Calculated properties

Within r2SCAN on HSE06 geometries, the Ru(i) defect in silicon (charge 0, spin 1, about Td symmetry, nucleus: Si with 4 Si at 2.36 Å, 6.08 Å from the atom with the most spin, mean of 24 alike) (remark: the isotropic part lacks core polarization) is found to have an isotropic ²⁹Si hyperfine parameter A_iso of -1.16 MHz and a ²⁹Si dipolar hyperfine coupling T (A∥ = a_iso + 2T) of -0.35 MHz.
The H(i) defect in sinoite (disilicon dinitride oxide) (charge -1, atom: Si with 1 H at 1.52 Å, 1 O at 1.66 Å and 3 N at 1.77 to 1.98 Å, 1.5 Å from the defect) was studied in r2SCAN ΔSCF (remark: such values missed their lab check; the frozen core may make Si's shifts 10 to 20% too large), where its EB(Si 2p) − EB(Si 2p, perfect crystal) equals -1.60 eV, its initial-state contribution to the Si 2p core-level shift relative to the perfect crystal equals -1.38 eV and its screening contribution to the Si 2p binding-energy shift with respect to the pristine crystal equals -0.22 eV.
an isolated neutral Ca–Pb atom pair (most stable electronic state found, E = 0 for the dissociated atoms) was studied in scalar-relativistic LDA (remark: not checked against measurements), where its interatomic potential at 0.3 Å equals 9326.0 eV, its interatomic potential at 0.35 Å equals 6273.8 eV, its interatomic potential at 0.4 Å equals 4329.1 eV, its interatomic potential at 0.45 Å equals 3068.3 eV, its interatomic potential at 0.5 Å equals 2239.8 eV and its interatomic potential at 0.6 Å equals 1272.5 eV.
the acid ionization [Cu(OH)(H2O)](aq) ⇌ H⁺(aq) + [Cu(OH)2]⁻(aq) was studied in ωB97M-V/C-PCM//B3LYP-D4 with no outer waters and a literature proton hydration energy (remark: the same calculation in ωB97M-V/SMD missed its lab check), where its pKa value at 25 °C equals 9.9.